Calculated properties

compound, space group, method, result
Rh3AuGa2, P4/mmm, r2SCAN, ε_2^inter(3 eV) 11; ε_2^inter(5 eV) 5.5
TiV2Cu, P4mm, r2SCAN, net magnetic moment μ 0.00 μB/atom
NbRuIrPt, Pmmm, r2SCAN, ε_2^inter(0.5 eV) 20; ε_2^inter(0.75 eV) 24; ε_2^inter(1 eV) 31; ε_2^inter(1.25 eV) 32; ε_2^inter(1.5 eV) 40; ε_2^inter(2 eV) 51
Ti2NbRu3, P4/mmm, r2SCAN, ρλ figure of merit along the worst transport axis 29.4 ×10⁻¹⁶ Ω m²
C18H12N2NiS2, P21/c, r2SCAN+rVV10 shifted to the HSE06 gap, refractive index n (λ → ∞) 2.17; electronic dielectric constant 4.71; n(589 nm) 2.49; birefringence in the long-wavelength limit 0.379; birefringence at 589 nm 0.504; photon energy at which the direct absorption coefficient reaches 1 μm⁻¹ 1.93 eV
Ti3Nb3Ge2Si, P-62m, r2SCAN, electron occupation of the 4p subshell per germanium atom 3.0; E_F-referenced center of mass of the occupied Ge 4p partial DOS -3.64 eV; electron occupation of the 3p subshell per silicon atom 3.1; E_F-referenced center of mass of the occupied Si 3p partial DOS -3.53 eV
Sr2Cu3AuGe4, P-4m2, r2SCAN, hyperbolic bandwidth 0.00 eV; average interband ε₂ between 800 and 2500 nm 30
Ag5Zn2Ga2, P-1, r2SCAN, unscreened Drude ħω_p 7.07 eV; smallest principal Drude plasma energy ħω_p 6.50 eV; energy of the lowest plasmon mode 9.59 eV; Q_LSP (−ε′/ε″) at 633 nm 1.2; solar absorptance at zero transmittance 20 %; light transmittance τ_v of a 10 nm layer 21 %